Compound  Symmetry  Case  Theory  Remark  Result
fluorinated monoclinic ZrO2(-111), with 18.0 F per nm²  -  reaction Zr(NMe2)2* + 2 F* → Zr vacancy + ZrF2(NMe2)2(g) at a top Zr atom (originally bonded to already come out onto the surface, 6.4 Å from its site, and has 6 F), in a rebuilt form of the surface, 1.33 nm² cell  HSE06-D3(BJ)//r2SCAN+rVV10  not checked against measurements; includes a rearrangement of the surface; the surface has many rebuilt forms, and lower ones may exist; the surface is metastable, as it has a lower form  E_des of the etch product 3.05 eV
fragmentation of gaseous SnCl3(NCO)⁺ to SnCl2(NCO)⁺ and a neutral Cl atom  -  -  ωB97M-V//ωB97X-D3(BJ)  not checked against measurements  D(0 K) 1.40 eV
gas-phase reaction GaH2Et → GaHEt + H  -  -  a collision-limit estimate on PBE0-D3(BJ)  not checked against measurements  log10 k_∞ (s⁻¹), upper bound, 200 °C -18.9; log10 k_∞ (s⁻¹), upper bound, 300 °C -12.6; log10 k_∞ (s⁻¹), upper bound, 400 °C -8.3
oxygen vacancy with 2 incorporated hydrogen atoms near the interface of amorphous HfO2 on amorphous SiO2  -  0.3 Å from interface 1 on the amorphous HfO2 side  HISS  one site in one model; not checked against measurements  binding energy of 2 H relative to free atoms (positive = bound), in charge state +1 before and after 4.00 eV; binding energy of 2 H relative to free atoms (positive = bound), in charge state 0 before and after 5.22 eV; passivation energy gain relative to 2 free H atoms (positive = bound), for the Fermi level at E_C in a-HfO2 7.63 eV
monoclinic indium gallium zinc oxide  P2/m  V_{Zn}–V_{O}, Ga and Zn ordered in rows, charge +1, spin 1/2, on the O site with 2 Ga and 2 Zn at a mean 1.99 Å, about C1 symmetry, nucleus: O with 3 In at 2.21 to 2.22 Å, with the most spin  HSE06  -  p-projected spin magnetization within the atom's PAW sphere 0.664 electrons
ion-pair production in the gas phase (e + NbFCl2 → NbFCl⁺ + Cl⁻ + e)  -  -  ωB97M-V//ωB97X-D3(BJ)  not checked against measurements  thermochemical threshold at 0 K 8.83 eV
4H-SiC(000-1), with one F on each top C atom  -  etch step F2(g) → F (near the surface, with no covalent bond to it) + F (on its neighbour Si), with the surface's C-Si parted (the first reaction of F2 near the C-Si back bond of (*Si)3CF), 0.98 nm² surface cell  rev-vdW-DF2//r2SCAN+rVV10  not checked against measurements; on the hexagonally stacked one of this polytype's two terraces  adsorption energy before reaction (negative if bound) -0.07 eV; reaction energy ΔE_r from the isolated reactants to the product -0.35 eV
hydroxylated α-Al2O3(0001) surface (15.3 bridging OH nm⁻²)  -  reaction O-H* + O-BCl2* → (O)2BCl* + HCl (later ligand exchange; following O-H* + BCl3 → O-BCl2* + HCl; the grafted B is bonded to one O of the surface), 1.37 nm² surface cell  r2SCAN+rVV10  -  B–O distance for the bond formed in the reaction, in the product 1.34 angstrom
aqueous cleavage of the In-O bond of In(OH)2(H2O)-OSn(OH)3 (a cluster model of an oxide of In, Ga, Zn or Sn, such as IGZO or ITO) by HF with H3O⁺  -  pathway with the new ligand coordinating to the metal first, 3 additional explicit waters, preformed etchant complex at 1 mol/L  PBE0-D3(BJ)/SMD//B3LYP-D4  this method missed its lab check; the change with temperature is unreliable; the metal has fewer neighbors than in many solids, so may react far more easily than its film; the metal may hold too few waters; ωB97M-V's barriers on metals are below measured ones; forms with a further bridge, which can be much lower, were left out  log10 of the pseudo-first-order Eyring rate constant per bond in s⁻¹ at 80 °C and 1 mol/L preassociated etchant 5.9
a-InGaZnO (In:Ga:Zn = 2:1:1)  -  O atom (bonded to 3 In and 1 Zn; 3.82 Å from the defect) at an O vacancy (charge +2; the missing O was bonded to 1 In and 2 Ga; nearest metals In at 2.0 Å, Ga at 2.6 Å, Ga at 2.7 Å, Zn at 3.1 Å and Zn at 3.3 Å)  LAK on r2SCAN geometries  such values missed their lab check; a learned potential made the glass; the sign means little, as η is near 1  NQCC C_Q for ¹⁷O 2.33 MHz
clean Si(001)-(2×1) surface  -  band of the wag of SiH2 bonded to C and Ge (mixed with the rock of CH3 bonded to Si; one mode per cell) at the reacting site after the step SiH3CH3(g) → SiH2CH3* + H* (at neighbouring atoms of two dimers in one row (bare Si and bare Ge)), cell area 2.4 nm²  r2SCAN+rVV10  not checked against measurements; this method's intensities are noisy on Si and Ge, and weak ones by twofold or more; the product may have lower forms  integrated IR absorption intensity per cell, polarised along the surface normal 2.8 km/mol
interstitial O in amorphous In-Ga-Zn-O with an In:Ga:Zn atomic ratio of 2:3:1  -  peroxo species when q = 0, r(O–In) = 2.16, 2.26 Å and, for the partner atom, r(O′–In) = 2.16, 2.24 Å  HSE06  a learned potential made the glass; not checked against measurements, and a related check on crystals missed; one site in one model  (0/2−) level relative to the valence band maximum 1.31 eV
layered hexagonal Ga0.75Sc0.25N doped with 50 cat% Al, held flat  -  fully relaxed, single Al24Sc12Ga12N48 SQS  r2SCAN+rVV10  -  unit-cell volume per cation site 21.79 Å3; axial ratio c/a 1.277
Mo-doped monoclinic ZrO2 (P21/c) with 12.5% of cation sites doped and charge-compensating cation vacancies on 6.25% of cation sites  -  fully relaxed, single Zr26Mo4O64 SQS  LDA  not checked against measurements  ΔE vs. Pca2_1 -39.7 meV per formula unit
gas-phase dissociation Ta(NtBu)(NEt2)2⁺ (rearranged) → Ta(NEt2)2⁺ (rearranged) + NtBu  -  -  ωB97M-V//ωB97X-D3(BJ)  not checked against measurements; a ground state's spin is unsure; spin-contaminated  D(0 K) 5.72 eV
free-standing (010) slab of polar orthorhombic (Pca21) HfO2 with 6 cation layers  -  biaxially strained by +3%, bare surfaces, polar axis [001]  r2SCAN+rVV10  not checked against measurements  σ_xx of the identically strained bulk (x ∥ 5.19 Å in-plane lattice vector, tensile > 0) 11.66 GPa; σ_yy of the identically strained bulk (in-plane y ⊥ 5.19 Å lattice vector, tensile > 0) 9.88 GPa; absolute in-plane shear stress of the equally strained bulk along the 5.19 Å lattice vector 0.00 GPa
cubic ceric oxide  Fm-3m  fluorite structure, uniaxial tension along [110], all other stress components relaxed  r2SCAN  past the first instability in r2SCAN  d_min(Ce–O) at peak stress (neighbor pairs of the unstrained lattice) 2.21 angstrom; maximum Ce–O bond length at peak stress (bonds as defined in the unstrained crystal) 2.80 angstrom; smallest oxygen–oxygen separation at maximum stress between atoms that were neighbours at zero strain 2.67 angstrom; maximum O-O distance at maximum stress among pairs that are neighbors at zero strain 3.02 angstrom
gas-phase reaction Co(iPr-amd)2 → Co(iPr-amd) + iPr-amd  -  iPr-amd: N,N'-diisopropylacetamidinate  rev-vdW-DF2//PBE0-D3(BJ)  not checked against measurements  reaction enthalpy at 298 K 362.9 kJ mol⁻¹
SiHN(CH3)2 adsorbed on Si-terminated TaSi2(10-12)  -  -  optB88-vdW//rev-vdW-DF2  the same calculation in rev-vdW-DF2 missed its lab check  formation energy w.r.t. CH4(g) + NH3(g) + SiH4(g) + H2(g) 0.32 eV
pristine C54 TiSi2(001)  -  surface Ti atom (bonded to 8 Si, and to O of the adsorbate; level with the adsorbate-free surface's top heavy atom) beside intact adsorbed MeOH, surface coverage 0.64 nm⁻²  RPBE ΔSCF on r2SCAN+rVV10 geometries  its lab check passed, but had no case like this; the thin slab distorts; the surface is metastable, as it has a lower form  ΔBE(Ti 2p3/2) vs. the substrate peak 0.62 eV
Co substituting for Al at the Σ5 (210)[001] symmetric tilt grain boundary in L12 Al3Sc  -  substituting on the most compressed Al site, one solute atom per 1.12 nm²  r2SCAN  not checked against measurements  segregation energy relative to a substitutional site in bulk Al3Sc (negative = favorable segregation) -0.27 eV
hydroxylated monoclinic ZrO2(-111), with 4.5 bridging OH per nm²  -  reaction Ru(tmm)(CO)3 → Ru(tmm)(CO)2* + CO (Ru(tmm)(CO)3 = tricarbonyl(trimethylenemethane)ruthenium) at a full inhibitor layer of trimethoxy(propyl)silane (bound by Si(nPr)(OMe)3 + H* → SiC5H13O2* + CH4O; 2.3 per nm²), less one molecule per cell,, 1.33 nm² cell  optB88-vdW//r2SCAN+rVV10  not checked against measurements  energy of the transition state with respect to the separated reactants 0.57 eV; energy barrier with respect to the adsorbed state 1.80 eV; change in transition-state energy due to the inhibitor (inhibited − uninhibited, most favorable site on each) -0.06 eV; energy of the adsorbed products relative to the separated reactants 0.59 eV; E(separated products) − E(separated reactants) 0.59 eV
Na–Cl pair (neutral atoms, isolated)  -  lowest state found, E(AB) − E(A) − E(B)  scalar-relativistic ωB97M-V  not checked against measurements  potential energy of interaction with the atoms 1.5 Å apart 5.230 eV; potential energy of interaction with the atoms 1.6 Å apart 2.042 eV; potential energy of interaction with the atoms 1.8 Å apart -1.765 eV; potential energy of interaction with the atoms 2 Å apart -3.470 eV
gas-phase dissociative ionization e⁻ + GaH2(OtBu) → GaH2⁺ + OtBu + 2 e⁻  -  -  CCSD(T)//ωB97X-D3(BJ)  not checked against measurements  thermochemical threshold at 0 K 11.23 eV